According to RPBE, diffusion of the interstitial F along the coincidence interface of Si-terminated NiSi2(111) with Ti-terminated TiN(111) (matched at 7:12 surface cells, rotated by 10.9°, TiN strained by -2.8% and -2.8%) (remark: the same calculation in r2SCAN missed its lab check; an idealized interface) has a point-defect segregation energy from bulk NiSi$_2$ (negative if exothermic) of -2.26 eV.